r²SCAN+U+rVV10 gives FrNaFe₂Cl₈ [C2/m] a Vzz at the Fe nucleus of -1.53 ×10²¹ V/m² and an electric field gradient asymmetry η at the iron nucleus of 0.41.
DFT (r2SCAN) gives LaYAu4 [P4/mmm] a Vzz at the La nucleus of -3.60 ×10²¹ V/m², an electric field gradient asymmetry η at the lanthanum nucleus of 0.00, a magnitude of e²qQ/h at the La site of 17.9 MHz, a highest ν_NQR(La) of 3.84 MHz, a Vzz at the Y nucleus of -1.39 ×10²¹ V/m² and an electric field gradient asymmetry η at the yttrium nucleus of 0.00.
DFT (r2SCAN) predicts that Y₂FeNiSi₄ [Amm2] has a Vzz at the Fe nucleus of -3.27 ×10²¹ V/m², an electric field gradient asymmetry η at the iron nucleus of 0.16, a Vzz at the Ni nucleus of 0.36 ×10²¹ V/m², an electric field gradient asymmetry η at the nickel nucleus of 0.81, a magnitude of e²qQ/h at the Ni site of 1.41 MHz and a highest ν_NQR(Ni) of 0.781 MHz.
DFT (r2SCAN) gives V₂Ni₃Ru₃ [Pmmm] a Vzz at the V nucleus of 0.83 ×10²¹ V/m², an electric field gradient asymmetry η at the vanadium nucleus of 0.84, a magnitude of e²qQ/h at the V site of 1.04 MHz and a highest ν_NQR(V) of 0.207 MHz.
r²SCAN+rVV10 gives PdSe6Br2 [P-1] a Vzz at the Br nucleus of 35.9 ×10²¹ V/m², an electric field gradient asymmetry η at the bromine nucleus of 0.05, a magnitude of e²qQ/h at the Br site of 268 MHz and a highest ν_NQR(Br) of 134 MHz.
DFT (r2SCAN) predicts that Zr4IrPd [Cmmm] has a Vzz at the Pd nucleus of -5.91 ×10²¹ V/m², an electric field gradient asymmetry η at the palladium nucleus of 0.01, a magnitude of e²qQ/h at the Pd site of 94.3 MHz and a highest ν_NQR(Pd) of 28.3 MHz.
DFT (r2SCAN) gives Fr₂NaYbF₆ [Fm3̄m] a Vzz at the Fr nucleus of -0.083 ×10²¹ V/m², an electric field gradient asymmetry η at the francium nucleus of 0.00, a Vzz at the Na nucleus of -0.024 ×10²¹ V/m², an electric field gradient asymmetry η at the sodium nucleus of 0.00, a magnitude of e²qQ/h at the Na site of 0.060 MHz and a highest ν_NQR(Na) of 0.030 MHz.
DFT (r2SCAN) predicts that Ag₂Cr₃TaS₈ [Pmna] has a Vzz at the Ag nucleus of -3.84 ×10²¹ V/m², an electric field gradient asymmetry η at the silver nucleus of 0.24, a Vzz at the Ta nucleus of -8.58 ×10²¹ V/m², an electric field gradient asymmetry η at the tantalum nucleus of 0.32, a magnitude of e²qQ/h at the Ta site of 657 MHz and a highest ν_NQR(Ta) of 139 MHz.
r²SCAN+U gives CdInPuBr6 [P-31c] a Vzz at the Cd nucleus of 0.26 ×10²¹ V/m², an electric field gradient asymmetry η at the cadmium nucleus of 0.90, a Vzz at the In nucleus of -0.60 ×10²¹ V/m², an electric field gradient asymmetry η at the indium nucleus of 0.61, a magnitude of e²qQ/h at the In site of 11.1 MHz and a highest ν_NQR(In) of 1.80 MHz.
DFT (r2SCAN) predicts that Sr₆AlRu₂O₁₂ [C2/m] has a Vzz at the Al nucleus of -1.72 ×10²¹ V/m², an electric field gradient asymmetry η at the aluminum nucleus of 0.05, a magnitude of e²qQ/h at the Al site of 6.11 MHz, a highest ν_NQR(Al) of 1.83 MHz, a Vzz at the Ru nucleus of 2.68 ×10²¹ V/m² and an electric field gradient asymmetry η at the ruthenium nucleus of 0.92.
DFT (r2SCAN) predicts that Ni2CuZn9 [P-1] has a Vzz at the Ni nucleus of -1.76 ×10²¹ V/m², an electric field gradient asymmetry η at the nickel nucleus of 0.51, a magnitude of e²qQ/h at the Ni site of 6.88 MHz, a highest ν_NQR(Ni) of 3.58 MHz, a Vzz at the Cu nucleus of -1.67 ×10²¹ V/m² and an electric field gradient asymmetry η at the copper nucleus of 0.31.
DFT (r2SCAN) predicts that Hf₄AlC₂S [P6̄m2] has a Vzz at the Al nucleus of -5.22 ×10²¹ V/m², an electric field gradient asymmetry η at the aluminum nucleus of 0.00, a magnitude of e²qQ/h at the Al site of 18.5 MHz, a highest ν_NQR(Al) of 5.55 MHz, a Vzz at the C nucleus of 0.35 ×10²¹ V/m² and an electric field gradient asymmetry η at the carbon nucleus of 0.00.
DFT (r2SCAN) predicts that Na₂CdZrS₄ [P2/m] has a Vzz at the Cd nucleus of 7.59 ×10²¹ V/m², an electric field gradient asymmetry η at the cadmium nucleus of 0.00, a Vzz at the Zr nucleus of -3.94 ×10²¹ V/m², an electric field gradient asymmetry η at the zirconium nucleus of 0.25, a magnitude of e²qQ/h at the Zr site of 16.8 MHz and a highest ν_NQR(Zr) of 4.97 MHz.
DFT (r2SCAN) gives BaMg₂(BO₃)₂ [P1̄] a Vzz at the Ba nucleus of 13.2 ×10²¹ V/m², an electric field gradient asymmetry η at the barium nucleus of 0.75, a magnitude of e²qQ/h at the Ba site of 75.3 MHz, a highest ν_NQR(Ba) of 41.0 MHz, a Vzz at the Mg nucleus of 1.84 ×10²¹ V/m² and an electric field gradient asymmetry η at the magnesium nucleus of 0.80.
r²SCAN+rVV10 predicts that chalcopyrite CdGeAs₂ has a Vzz at the As nucleus of -17.0 ×10²¹ V/m², an electric field gradient asymmetry η at the arsenic nucleus of 0.75, a magnitude of e²qQ/h at the As site of 128 MHz and a highest ν_NQR(As) of 69.5 MHz.
DFT (r2SCAN) gives Ca2Ag3Zn2 [C2/m] a Vzz at the Ca nucleus of 0.98 ×10²¹ V/m², an electric field gradient asymmetry η at the calcium nucleus of 0.11, a magnitude of e²qQ/h at the Ca site of 0.962 MHz, a highest ν_NQR(Ca) of 0.206 MHz, a Vzz at the Zn nucleus of 5.41 ×10²¹ V/m² and an electric field gradient asymmetry η at the zinc nucleus of 0.08.
DFT (r2SCAN) gives SrTiV₂O₈ [C2/c] a Vzz at the Sr nucleus of -4.80 ×10²¹ V/m², an electric field gradient asymmetry η at the strontium nucleus of 0.23, a magnitude of e²qQ/h at the Sr site of 35.4 MHz, a highest ν_NQR(Sr) of 5.87 MHz, a Vzz at the Ti nucleus of -2.55 ×10²¹ V/m² and an electric field gradient asymmetry η at the titanium nucleus of 0.52.
r²SCAN+rVV10 gives Li₂TlInCl₆ [R3̄] a Vzz at the In nucleus of 1.11 ×10²¹ V/m², an electric field gradient asymmetry η at the indium nucleus of 0.00, a magnitude of e²qQ/h at the In site of 20.7 MHz, a highest ν_NQR(In) of 3.46 MHz, a Vzz at the Cl nucleus of 10.0 ×10²¹ V/m² and an electric field gradient asymmetry η at the chlorine nucleus of 0.15.
DFT (r2SCAN) predicts that HgZnS₂ [Pmc2₁] has a Vzz at the Zn nucleus of 1.07 ×10²¹ V/m², an electric field gradient asymmetry η at the zinc nucleus of 0.44, a magnitude of e²qQ/h at the Zn site of 3.17 MHz and a highest ν_NQR(Zn) of 0.919 MHz.
DFT (r2SCAN) gives Sr₃Ge₄Si₂ [C2/m] a Vzz at the Si nucleus of 3.01 ×10²¹ V/m² and an electric field gradient asymmetry η at the silicon nucleus of 0.19.
r²SCAN+rVV10 predicts that La₄GeBiTe₂ [P2/m] has a Vzz at the Ge nucleus of 1.12 ×10²¹ V/m², an electric field gradient asymmetry η at the germanium nucleus of 0.33, a magnitude of e²qQ/h at the Ge site of 5.33 MHz, a highest ν_NQR(Ge) of 0.880 MHz, a Vzz at the Bi nucleus of 5.06 ×10²¹ V/m² and an electric field gradient asymmetry η at the bismuth nucleus of 0.63.
r²SCAN+rVV10 gives AcSbOS₂ [P4/nmm] a Vzz at the Ac nucleus of 17.5 ×10²¹ V/m², an electric field gradient asymmetry η at the actinium nucleus of 0.00, a Vzz at the Sb nucleus of -28.4 ×10²¹ V/m², an electric field gradient asymmetry η at the antimony nucleus of 0.00, a magnitude of e²qQ/h at the Sb site of 372 MHz and a highest ν_NQR(Sb) of 112 MHz.
r²SCAN+rVV10 gives Ba₂HTeF [I4̄m2] a Vzz at the Ba nucleus of 5.85 ×10²¹ V/m², an electric field gradient asymmetry η at the barium nucleus of 0.54, a magnitude of e²qQ/h at the Ba site of 33.4 MHz, a highest ν_NQR(Ba) of 17.5 MHz, a Vzz at the H nucleus of -0.02 ×10²¹ V/m² and an electric field gradient asymmetry η at the hydrogen nucleus of 0.00.
r²SCAN+rVV10 predicts that TlPH₂Se₂ [C2/m] has a Vzz at the Tl nucleus of 9.32 ×10²¹ V/m², an electric field gradient asymmetry η at the thallium nucleus of 0.51, a Vzz at the P nucleus of 2.00 ×10²¹ V/m², an electric field gradient asymmetry η at the phosphorus nucleus of 0.44, a Vzz at the H nucleus of 1.61 ×10²¹ V/m² and an electric field gradient asymmetry η at the hydrogen nucleus of 0.04.